DFT results

## Ru(0001), with a quarter layer of O in hcp hollows (2×2), surface Ru atom (bonded to H and 9 Ru; 1.2 Å below the adsorbate-free surface's top heavy atom; one of 2 alike) beside intact adsorbed ZnEt2, coverage 0.57 per nm²
PBEsol ΔSCF on r2SCAN+rVV10 geometries results
remark: its lab check passed, but had no case like this; at best metastable, as a reacted form is lower
Ru 3d5/2 core-level binding energy relative to E$_F$ (calibrated against one experimental peak): 279.62 eV
Ru 3d5/2 CLS relative to the substrate component: -0.38 eV